We ran r2SCAN+rVV10 on Zn10As2S13 (Cm) and found that its formation energy is -0.8 eV/atom. When Nb3B5 (P-62m) is calculated with r2SCAN meta-GGA, the ρ is 6.81 g/cm3, the energy above the lowest-energy combination of other phases is 49 meV per atom, the E_coh is 7.03 eV/atom and the DOS(EF) is 0.15 per eV per atom. When SrAlTcO6 (F-43m) is calculated with DFT (PBEsol), the ρ is 4.84 g/cm3. We ran r2SCAN+rVV10 on Bi2Zn5S8 (P-4m2) and found that its volume is 22 Å^3/atom.